DFT-r2SCAN gives Mn2ReTcO6 in R3 a formation energy of -1.71 eV per atom.

DFT-r2SCAN gives OsIrB2 in P-6m2 a magnetic moment per atom of 0.00 μ_B/atom.